First-principles data

[r2SCAN molecular dynamics] HCl-modified H-Si(111) (originally one H on each top Si, 2.6 HCl/nm² added), recoil ejection of H from the surface, single recoil event of 3.776 eV, H knocked outward at 0° to the surface normal, starting 0.70 Å below the highest atom, 1 H-Si bond to the substrate, 1.15 nm² supercell at 0 K: gain in potential energy (at 2.12 fs) = 1.16 eV, gain in potential energy (at 4.94 fs) = 2.60 eV, gain in potential energy (at 9.27 fs) = 3.23 eV, gain in potential energy (at 15.63 fs) = 3.48 eV
[r2SCAN molecular dynamics] fluorinated monoclinic HfO2(001), with 7.6 bridging F per nm², recoil ejection of O from the surface, 1.06 nm² slab at 0 K, O launched at 12.16 eV along the outward normal from 1.71 Å below the top atom, 3 bonds to substrate Hf, single run: gain in potential energy (at 4.51 fs) = 0.90 eV, gain in potential energy (at 9.29 fs) = 2.59 eV, gain in potential energy (at 13.69 fs) = 4.47 eV, gain in potential energy (at 19.94 fs) = 6.73 eV, gain in potential energy (at 27.4 fs) = 7.99 eV, gain in potential energy (at 34.73 fs) = 8.94 eV
[r2SCAN molecular dynamics] clean (100)-oriented tungsten surface, one impact of a neutral 8 eV He atom, 0° off-normal, 0 K slab, initial line of flight 1.18 and 1.79 Å from two W atoms of the top layer, depth z positive into the slab from the outermost host atom (remark: one trajectory, not a mean): gain in potential energy (at 0.7 fs) = 0.05 eV, gain in potential energy (at 4 fs) = 0.18 eV, gain in potential energy (at 7.4 fs) = 0.50 eV, gain in potential energy (at 10.8 fs) = 1.45 eV, gain in potential energy (at 14.9 fs) = 4.87 eV, gain in potential energy (at 20.1 fs) = 4.73 eV
[r2SCAN molecular dynamics] clean (111)-oriented platinum surface, one impact of a neutral 14.3 eV Xe atom, incident angle 45° (0° = normal), undeflected path 1.30 Å from one Pt and 0.93 Å from a second, both in the top layer, sample at 0 K, depths referenced to the topmost host atom, negative outward (remark: one trajectory, not a mean): gain in potential energy (at 89.9 fs) = 5.50 eV, gain in potential energy (at 131.4 fs) = 4.51 eV, gain in potential energy (at 171.6 fs) = 3.72 eV, gain in potential energy (at 229.9 fs) = 4.35 eV, gain in potential energy (at 268.9 fs) = 3.54 eV, gain in potential energy (at 309.7 fs) = 2.70 eV
[r2SCAN molecular dynamics] β-Si3N4(0001) with 6.0 Cl and 6.0 NH per nm², recoil ejection of Cl from the surface, PKA: outermost Cl with 1 Cl–Si bond to the surface, E_PKA = 5.867 eV, direction: outward normal, cell: 1.50 nm², temperature: 0 K, one trajectory (remark: the fragment may still share charge with the slab where its flight was stopped): gain in potential energy (at 10.3 fs) = 1.01 eV, gain in potential energy (at 20.8 fs) = 2.23 eV, gain in potential energy (at 32.8 fs) = 3.24 eV, gain in potential energy (at 46.3 fs) = 3.90 eV, gain in potential energy (at 64.3 fs) = 4.23 eV
[r2SCAN molecular dynamics] (2×1)-reconstructed Si0.5Ge0.5(100) surface with one H bonded to each dimer atom and 4.9 HCl per nm² added afterward, recoil ejection of GeH2 from the surface, kick along the outward normal to the group GeH2 as a whole, which has 1 Ge-Si and 1 Ge-Ge bonds to the surface and whose Ge lies 3.36 Å below the highest atom, 1.22 nm² cell at 0 K, one trajectory after a recoil of 5.831 eV: gain in potential energy (at 241.94 fs) = 4.62 eV, gain in potential energy (at 303.91 fs) = 4.47 eV, gain in potential energy (at 371.77 fs) = 4.48 eV, gain in potential energy (at 445.34 fs) = 4.50 eV, gain in potential energy (at 515.44 fs) = 4.32 eV
[r2SCAN molecular dynamics] rearranged form of amorphous SiO2 with F, one impact of a neutral 25 eV Cl atom, target at 0 K, bombarded at normal incidence, line of incidence 0.56 Å from F (1.4 Å below the surface) and 0.92 Å from Si (2.3 Å below), depth zero at the highest host atom, negative on the vacuum side (remark: one trajectory, not a mean; a learned potential made the glass): gain in potential energy (at 39.7 fs) = 9.42 eV, gain in potential energy (at 60.7 fs) = 11.66 eV, gain in potential energy (at 102.2 fs) = 15.87 eV, gain in potential energy (at 140.7 fs) = 13.83 eV, gain in potential energy (at 176.7 fs) = 12.01 eV, gain in potential energy (at 218.7 fs) = 10.82 eV